Compound	Space group	Theory	R2SCAN gap without the coupling [eV]
Sr2CaAs2	P-3m1	r2SCAN	0.83
HfSe4Br2Cl4	No. 2	r2SCAN	1.47
C6H4N2O7U	P212121	r2SCAN	2.57
RbBeScSe3	No. 63	r2SCAN	1.92